Computed values

m-hafnium(IV) oxide, rhenium-on-hafnium substitution, net spin 2 μB at charge +1 and 3 μB at charge 0 by HSE (remark: a lower electronic state was found; such energies were too low in their lab check) → vertical photoluminescence energy for electron capture at charge +1 1.08 eV, vertical electron photoionization energy of the defect in charge state 0 4.20 eV